| Formula | Symmetry | Case | Functional | Remark | Formation energy [eV atom⁻¹] |
|---|---|---|---|---|---|
| rhombohedral WS2 | - | 2D sheet, 1L nanosheet | PET-MAD-S 1.6+D3(BJ) (machine-learned potential) | - | -0.9 |
| SnHgSeTe | R3m | 2D sheet, 1L nanosheet | PBE+D3(BJ) | - | 0.0 |
| GeBiSbSe4 | R3m | - | MACE-MPA-0 (machine-learned potential) | doubtful: it includes the strain energy of another functional's geometry | -0.3 |
| AuIn4 | C2/m | - | DFT (PBEsol) | - | -0.1 |
| HfZr2TaS8 | P2 | 2D sheet, 1L nanosheet | MACE-MPA-0 (machine-learned potential) | doubtful: it includes the strain energy of another functional's geometry | -1.4 |
| Mn3Zn2Al | P4/mmm | - | AM05 | doubtful: it includes the strain energy of another functional's geometry | 0.0 |
| ordered Hf0.5Zr0.5O2 | Pmmn | - | MACE-MPA-0 (machine-learned potential) | - | -3.6 |
| CuAl2-type CrSb2 | - | - | DFT-LDA | doubtful: it includes the strain energy of another functional's geometry | 0.2 |